DFT results

MgYPd5AsP (P4mm, No. 99) | r2SCAN-L (remark: doubtful: it includes the strain energy of another functional's geometry) | formation energy per atom -0.7 eV atom⁻¹